Calculated properties

With GGA-PBEsol, we obtain for bcc Fe (Im-3m) a bulk modulus B0 of 224 GPa. In the lab, it shows a bulk modulus of 170 GPa (α).
With GGA-PBE, we obtain for trigonal InBNP (P3m1) (cell parameters taken from GaBNP) a bulk modulus B0 of 238 GPa.
Calculations on ZrSiC2 (P3m1) with PET-OMAD-S (machine-learned potential) yield a bulk modulus B0 of 162 GPa.
Calculations on orthorhombic HfTaSi4 (Amm2) with PET-OMAD-S (machine-learned potential) yield a bulk modulus B0 of 149 GPa.
Calculations on cubic MgZrRuAl (F-43m) with SevenNet-l3i5 (machine-learned potential) yield a bulk modulus B0 of 118 GPa.
With r²SCAN+rVV10, we obtain for r-BN (R3m) a bulk modulus B0 of 146 GPa. When it is measured, the bulk modulus is 33.4 GPa (rhombohedral, energy-dispersive XRD).
Calculations on HfZr2VN4 (Pmm2) with SevenNet-l3i5 (machine-learned potential) yield a bulk modulus B0 of 252 GPa.
Calculations on orthorhombic ordered Ta0.5Nb0.5N (Imm2) with GGA-PBE yield a bulk modulus B0 of 326 GPa.
With LDA, we obtain for rhombohedral ordered Ga0.5Al0.5As (R3m) (cell parameters taken from GaAlP2) a bulk modulus B0 of 113 GPa.
With GGA-PBEsol, we obtain for rhombohedral CsO3Cl (R3m) a bulk modulus B0 of 15 GPa.
Calculations on monoclinic ordered Mg0.4Zn0.6O (Cm) with rigid-ion Morse (force field) yield a bulk modulus B0 of 139 GPa.
Calculations on rhombohedral MgGeO3 (R32) with GGA-PBE yield a bulk modulus B0 of 171 GPa. In experiments on MgGeO3 (ilmenite structure, R-3), the bulk modulus is 187 GPa (isothermal, pressure derivative assumed 4, static compression).
With MACE-MPA-0 (machine-learned potential), we obtain for tetragonal K3Ta2NbO9 (P4/mmm) a bulk modulus B0 of 170 GPa.
Calculations on CaOsS3 (I4/mcm) with MACE-MPA-0 (machine-learned potential) yield a bulk modulus B0 of 108 GPa.
With r²SCAN, we obtain for AuCu3-type ThSn3 (Pm-3m) a bulk modulus B0 of 74 GPa.
With GFN1-xTB (tight binding), we obtain for Al2PAs (C2) a bulk modulus B0 of 69 GPa.
Calculations on hexagonal HfMoN2 (P-6m2) with SevenNet-0 (machine-learned potential) yield a bulk modulus B0 of 272 GPa.
With GGA-PBEsol, we obtain for cubic Pb2SnTiO6 (Fm-3m) a bulk modulus B0 of 177 GPa.
Calculations on orthorhombic ZnGeCSe (I212121) with SevenNet-l3i5 (machine-learned potential) yield a bulk modulus B0 of 81 GPa.
With PET-MAD-S 1.6 (machine-learned potential), we obtain for rutile (TiO2) a bulk modulus B0 of 217 GPa. When it is measured, the bulk modulus is 210 GPa (rutile).
Calculations on rock-salt InP (Fm-3m) with GGA-PBE yield a bulk modulus B0 of 74 GPa. Experiment gives InP (Fm-3m) a bulk modulus of 130 GPa (NaCl, high-pressure phase, extrapolated to zero pressure, ADXD).
Calculations on rhombohedral ordered AlP0.75As0.25 (R3m) with PET-MAD-S 1.6 (machine-learned potential) yield a bulk modulus B0 of 76 GPa.
With MACE-MPA-0 (machine-learned potential), we obtain for tetragonal NiAgPt2 (P4/mmm) a bulk modulus B0 of 173 GPa.
With GFN1-xTB (tight binding), we obtain for trigonal ordered Si0.5Ge0.5 (P-3m1) a bulk modulus B0 of 76 GPa.